Computed values

## PuULa2N6 [P21/c]
r2SCAN results
electrons per atom (filled shells, U 5f): 2.7
band centre from the valence band top (filled shells, U 5f): -1.73 eV
electrons per atom (filled shells, Pu 6d): 1.9
band centre from the valence band top (filled shells, Pu 6d): -3.38 eV
electrons per atom (filled shells, Pu 5f): 5.0
band centre from the valence band top (filled shells, Pu 5f): -1.60 eV

## MgAg8 [I4/mmm]
r2SCAN results
volume: 17.4 Å³ per atom

## RuSrO4 [I41/amd]
r2SCAN results
mean Bader basin volume (Sr): 16.5 Å³
mean Bader basin volume (Ru): 12.7 Å³
mean Bader basin volume (O): 17.6 Å³

## Cs2Ni3S4 [P63/mmc]
r2SCAN+rVV10 shifted to the HSE06 gap results
refractive index at long wavelengths: 2.35
electronic permittivity: 5.54
refractive index at 589 nm: 2.56
birefringence at long wavelengths: 0.160
birefringence at 589 nm: 0.176
onset of direct absorption at 1 per μm: 2.79 eV